{"compound": "Li3Cu5", "space_group": "P3m1, No. 156", "method": "PET-OMat-S (machine-learned potential)", "bulk modulus [GPa]": 71}
{"compound": "PtS2", "space_group": "P-3m1", "method": "PBE+D3(BJ)", "bulk modulus [GPa]": 61}
{"compound": "ordered Ta0.5Nb0.5Si2", "space_group": "P2, No. 3", "method": "PET-MAD-S 1.6 (machine-learned potential)", "bulk modulus [GPa]": 162}
{"compound": "ZrVSi2", "space_group": "Pmmm, No. 47", "method": "PET-OMAD-S (machine-learned potential)", "bulk modulus [GPa]": 141}
{"compound": "Nb6GaPb", "space_group": "Pm-3, No. 200", "method": "MACE-MPA-0 (machine-learned potential)", "bulk modulus [GPa]": 129}
{"compound": "Ag3IBr2", "space_group": "P-3m1", "method": "DFT-r2SCAN", "bulk modulus [GPa]": 43}
{"compound": "face-centered cubic platinum", "method": "DFT-PBEsol", "bulk modulus [GPa]": 290, "lab value": "bulk modulus = 278.3 GPa (fcc)"}
{"compound": "B2 NiAl", "space_group": "Pm-3m", "method": "DFT-PBE", "bulk modulus [GPa]": 156, "lab value": "bulk modulus = 166 GPa"}